Simulation summary

Compound; Space group; System; Theory; Result
FeRhF6; R-3; T = 300 K; r2SCAN+U; "κL along a 12 W m⁻¹ K⁻¹; phonon thermal conductivity along b 12 W m⁻¹ K⁻¹; lattice part of the thermal conductivity along c 17 W m⁻¹ K⁻¹"
Cr2O(PO4); C2/c; at 600 K; r2SCAN+U; "phononic part of the thermal conductivity 3.1 W m⁻¹ K⁻¹; kL (no isotope scattering) 3.1 W m⁻¹ K⁻¹; phonon thermal conductivity κph in grains of size 100 nm 2.8 W m⁻¹ K⁻¹; thermal diffusivity of the lattice 0.96 mm²/s; volumetric heat capacity at constant volume 3.25 MJ/(m³ K); heat-capacity-weighted anharmonic linewidth (% of frequency) 4.2"
MnGa2Se2S2; P1; T = 600 K; r2SCAN; "κL along a 3.3 W m⁻¹ K⁻¹; phonon thermal conductivity along b 3.3 W m⁻¹ K⁻¹; lattice part of the thermal conductivity along c 4.5 W m⁻¹ K⁻¹"
ordered Bi2Se1.5S1.5; Pmc2_1; T = 300 K; r2SCAN+rVV10; κL along a 1.7 W m⁻¹ K⁻¹
Zn4MnS5; P3m1; T = 600 K; r2SCAN; "phononic part of the thermal conductivity 7.8 W m⁻¹ K⁻¹; kL (no isotope scattering) 7.9 W m⁻¹ K⁻¹; phonon thermal conductivity κph in grains of size 100 nm 4.0 W m⁻¹ K⁻¹; thermal diffusivity of the lattice 3.8 mm²/s; volumetric heat capacity at constant volume 2.02 MJ/(m³ K); heat-capacity-weighted anharmonic linewidth (% of frequency) 4.3"
FePdPt2O6; Cmmm; T = 600 K; r2SCAN+U; "phononic part of the thermal conductivity 14 W m⁻¹ K⁻¹; kL (no isotope scattering) 14 W m⁻¹ K⁻¹; phonon thermal conductivity κph in grains of size 100 nm 8.6 W m⁻¹ K⁻¹; thermal diffusivity of the lattice 4.2 mm²/s; volumetric heat capacity at constant volume 3.38 MJ/(m³ K); heat-capacity-weighted anharmonic linewidth (% of frequency) 1.8"
CaI2; P-3m1; at 300 K; r2SCAN+rVV10; "κL along a 3.0 W m⁻¹ K⁻¹; phonon thermal conductivity along b 3.0 W m⁻¹ K⁻¹; lattice part of the thermal conductivity along c 0.71 W m⁻¹ K⁻¹"
Nb2Ir2GaSb; I-42d; T = 600 K; r2SCAN; "phononic part of the thermal conductivity 9.0 W m⁻¹ K⁻¹; kL (no isotope scattering) 9.0 W m⁻¹ K⁻¹; phonon thermal conductivity κph in grains of size 100 nm 5.8 W m⁻¹ K⁻¹; thermal diffusivity of the lattice 4.2 mm²/s; volumetric heat capacity at constant volume 2.15 MJ/(m³ K); heat-capacity-weighted anharmonic linewidth (% of frequency) 0.68"
Pa2N3Cl; C2/m; T = 600 K; r2SCAN+rVV10; "phononic part of the thermal conductivity 3.1 W m⁻¹ K⁻¹; kL (no isotope scattering) 3.1 W m⁻¹ K⁻¹; phonon thermal conductivity κph in grains of size 100 nm 2.5 W m⁻¹ K⁻¹; thermal diffusivity of the lattice 1.4 mm²/s; volumetric heat capacity at constant volume 2.26 MJ/(m³ K); heat-capacity-weighted anharmonic linewidth (% of frequency) 3.6"
BaCaPb; Pnma; T = 600 K; r2SCAN; "κL along a 0.67 W m⁻¹ K⁻¹; phonon thermal conductivity along b 0.92 W m⁻¹ K⁻¹; lattice part of the thermal conductivity along c 0.72 W m⁻¹ K⁻¹"
black dioptase (copper(II) metasilicate); R-3; T = 300 K; r2SCAN; "κL along a 7.0 W m⁻¹ K⁻¹; phonon thermal conductivity along b 7.0 W m⁻¹ K⁻¹; lattice part of the thermal conductivity along c 8.6 W m⁻¹ K⁻¹"
KNaLaTaO5; P4/nmm; T = 300 K; r2SCAN; "phononic part of the thermal conductivity 2.6 W m⁻¹ K⁻¹; kL (no isotope scattering) 2.6 W m⁻¹ K⁻¹; phonon thermal conductivity κph in grains of size 100 nm 2.0 W m⁻¹ K⁻¹; thermal diffusivity of the lattice 1.2 mm²/s; volumetric heat capacity at constant volume 2.19 MJ/(m³ K); heat-capacity-weighted anharmonic linewidth (% of frequency) 3.6"
stannite-type Cu2CoSiS4; -; T = 600 K; r2SCAN; "phononic part of the thermal conductivity 4.1 W m⁻¹ K⁻¹; kL (no isotope scattering) 4.1 W m⁻¹ K⁻¹; phonon thermal conductivity κph in grains of size 100 nm 2.4 W m⁻¹ K⁻¹; thermal diffusivity of the lattice 1.8 mm²/s; volumetric heat capacity at constant volume 2.27 MJ/(m³ K); heat-capacity-weighted anharmonic linewidth (% of frequency) 4.5"
defect chalcopyrite zinc gallium telluride; -; T = 600 K; r2SCAN+rVV10; "phononic part of the thermal conductivity 2.6 W m⁻¹ K⁻¹; kL (no isotope scattering) 2.7 W m⁻¹ K⁻¹; phonon thermal conductivity κph in grains of size 100 nm 1.8 W m⁻¹ K⁻¹; thermal diffusivity of the lattice 1.9 mm²/s; volumetric heat capacity at constant volume 1.36 MJ/(m³ K); heat-capacity-weighted anharmonic linewidth (% of frequency) 2.2"
CaIn2TiO6; R3; T = 300 K; r2SCAN; "phononic part of the thermal conductivity 7.6 W m⁻¹ K⁻¹; kL (no isotope scattering) 7.6 W m⁻¹ K⁻¹; phonon thermal conductivity κph in grains of size 100 nm 4.2 W m⁻¹ K⁻¹; thermal diffusivity of the lattice 2.9 mm²/s; volumetric heat capacity at constant volume 2.62 MJ/(m³ K); heat-capacity-weighted anharmonic linewidth (% of frequency) 2.5"
Cu2InCrO4; P-3m1; T = 600 K; r2SCAN+U; "κL along a 12 W m⁻¹ K⁻¹; phonon thermal conductivity along b 12 W m⁻¹ K⁻¹; lattice part of the thermal conductivity along c 16 W m⁻¹ K⁻¹"
Y2FeCrO6; P2_1/c; T = 300 K; r2SCAN+U; "phononic part of the thermal conductivity 6.6 W m⁻¹ K⁻¹; kL (no isotope scattering) 6.6 W m⁻¹ K⁻¹; phonon thermal conductivity κph in grains of size 100 nm 4.3 W m⁻¹ K⁻¹; thermal diffusivity of the lattice 2.3 mm²/s; volumetric heat capacity at constant volume 2.89 MJ/(m³ K); heat-capacity-weighted anharmonic linewidth (% of frequency) 1.9"
CaMg2MnSe4; I4/mmm; T = 300 K; r2SCAN; "κL along a 2.7 W m⁻¹ K⁻¹; phonon thermal conductivity along b 2.7 W m⁻¹ K⁻¹; lattice part of the thermal conductivity along c 2.5 W m⁻¹ K⁻¹"
Ba3LaInSe6; R-3c; at 300 K; r2SCAN+rVV10; "phononic part of the thermal conductivity 1.3 W m⁻¹ K⁻¹; kL (no isotope scattering) 1.3 W m⁻¹ K⁻¹; phonon thermal conductivity κph in grains of size 100 nm 1.0 W m⁻¹ K⁻¹; thermal diffusivity of the lattice 0.97 mm²/s; volumetric heat capacity at constant volume 1.32 MJ/(m³ K); heat-capacity-weighted anharmonic linewidth (% of frequency) 2.2"
orthorhombic zinc germanium dinitride; -; T = 600 K; r2SCAN; "phononic part of the thermal conductivity 28 W m⁻¹ K⁻¹; kL (no isotope scattering) 29 W m⁻¹ K⁻¹; phonon thermal conductivity κph in grains of size 100 nm 11 W m⁻¹ K⁻¹; thermal diffusivity of the lattice 8.4 mm²/s; volumetric heat capacity at constant volume 3.30 MJ/(m³ K); heat-capacity-weighted anharmonic linewidth (% of frequency) 1.6"
Ba2Nb2O7; C2/m; T = 300 K; r2SCAN; "phononic part of the thermal conductivity 2.0 W m⁻¹ K⁻¹; kL (no isotope scattering) 2.0 W m⁻¹ K⁻¹; phonon thermal conductivity κph in grains of size 100 nm 1.7 W m⁻¹ K⁻¹; thermal diffusivity of the lattice 1.2 mm²/s; volumetric heat capacity at constant volume 1.62 MJ/(m³ K); heat-capacity-weighted anharmonic linewidth (% of frequency) 5.1"
Cu2MgCr4S8; R-3m; at 600 K; r2SCAN; "phononic part of the thermal conductivity 1.4 W m⁻¹ K⁻¹; kL (no isotope scattering) 1.4 W m⁻¹ K⁻¹; phonon thermal conductivity κph in grains of size 100 nm 1.2 W m⁻¹ K⁻¹; thermal diffusivity of the lattice 0.57 mm²/s; volumetric heat capacity at constant volume 2.39 MJ/(m³ K); heat-capacity-weighted anharmonic linewidth (% of frequency) 8.0"
BaSeS2; P-42_1m; T = 600 K; r2SCAN+rVV10; "phononic part of the thermal conductivity 1.1 W m⁻¹ K⁻¹; kL (no isotope scattering) 1.1 W m⁻¹ K⁻¹; phonon thermal conductivity κph in grains of size 100 nm 0.84 W m⁻¹ K⁻¹; thermal diffusivity of the lattice 0.67 mm²/s; volumetric heat capacity at constant volume 1.60 MJ/(m³ K); heat-capacity-weighted anharmonic linewidth (% of frequency) 6.1"
InHfTaO6; P-31c; T = 600 K; r2SCAN; "phononic part of the thermal conductivity 3.9 W m⁻¹ K⁻¹; kL (no isotope scattering) 3.9 W m⁻¹ K⁻¹; phonon thermal conductivity κph in grains of size 100 nm 2.9 W m⁻¹ K⁻¹; thermal diffusivity of the lattice 1.3 mm²/s; volumetric heat capacity at constant volume 3.11 MJ/(m³ K); heat-capacity-weighted anharmonic linewidth (% of frequency) 4.7"